Ga3AlP2As2 [Pmm2], +2% uniaxial strain along [001], other dimensions held
functional: GFN1-xTB (tight binding)
strain energy Es: 2.546 meV per atom
applied uniaxial stress (σ > 0 for tension): 1.807 GPa

monoclinic Hf3N4O6Zr3 [Cm], +2.25% shear strain between [001] and [100]
functional: MACE-MPA-0 (machine-learned potential)
strain energy Es: 1.686 meV per atom
shear stress component: 1.660 GPa

tetragonal O4TiW [I-4m2], -2.25% biaxial strain in the (001) plane, other dimensions held
functional: PET-MAD-S 1.6 (machine-learned potential)
strain energy Es: 25.55 meV per atom
mean in-plane stress (negative in compression): -17.80 GPa

orthorhombic GeNa2O3 [Cmc21], +1.5% biaxial strain in the (001) plane
functional: r²SCAN
strain energy Es: 2.469 meV per atom
mean in-plane stress (negative in compression): 1.963 GPa